DFT results

crystal; system; theory; remark; result
native copper oxide modeled as Cu2O(100) with 5.6 bridging OH nm⁻²; "H2O adsorbed on a full inhibitor layer of aniline (bound by aniline + OH* → C6H6N* + H2O; 4.2 per nm²), supercell area of 1.43 nm²"; transition-state theory on r2SCAN+rVV10; this method missed its lab check on layers' densities and losses; "Arrhenius parameter Ea of molecular desorption at 250 °C 0.33 eV; log10 of the pre-exponential factor for molecular desorption in s⁻¹ at 250 °C 15.9; log10[k_des,mol (s⁻¹)] at 150 °C 11.9; log10[k_des,mol (s⁻¹)] at 250 °C 12.7"
a-TiO2 with a surface OH coverage of 4.1 per nm²; "H2O adsorbed on a full inhibitor layer of trimethoxy(propyl)silane (bound by Si(nPr)(OMe)3 + H* → SiC5H13O2* + CH4O; 2.0 per nm²), supercell area of 1.46 nm²"; transition-state theory on ωB97M-V//r2SCAN+rVV10; "r2SCAN+rVV10 missed its lab check on layers' densities and losses; one patch of a glass that a learned potential made; the reference surface relaxed to a lower form"; "Arrhenius parameter Ea of molecular desorption at 250 °C 0.78 eV; log10[k_des,mol (s⁻¹)] at 150 °C 6.9; log10[k_des,mol (s⁻¹)] at 250 °C 8.7; log10[k_des,mol (s⁻¹)] at 350 °C 9.9; log10[k_des,mol (s⁻¹)] at 450 °C 10.7"
bare W(110); "tetrakis(dimethylamido)hafnium adsorbed on a full inhibitor layer of chlorotrimethylsilane (bound by SiMe3Cl → SiC3H9* + Cl*; 2.0 per nm²), less one molecule per cell,, 1.48 nm² cell"; transition-state theory on optB88-vdW//r2SCAN+rVV10; "not checked against measurements; the inhibitors move aside, over an unknown barrier; with estimated vibrations"; "Arrhenius parameter Ea of molecular desorption at 250 °C 2.30 eV; log10[k_des,mol (s⁻¹)] at 150 °C -3.8; log10[k_des,mol (s⁻¹)] at 250 °C 1.5; log10[k_des,mol (s⁻¹)] at 350 °C 5.0"
hydroxylated monoclinic ZrO2(-111) with 4.5 bridging OH nm⁻²; tetrakis(tert-butoxo)hafnium adsorbed, supercell area of 1.33 nm²; transition-state theory on optB88-vdW//r2SCAN+rVV10; "not checked against measurements; includes a rearrangement of the surface"; "Arrhenius parameter Ea of molecular desorption at 250 °C 2.55 eV; log10[k_des,mol (s⁻¹)] at 150 °C -5.8; log10[k_des,mol (s⁻¹)] at 250 °C 0.0; log10[k_des,mol (s⁻¹)] at 350 °C 3.9; log10[k_des,mol (s⁻¹)] at 450 °C 6.8"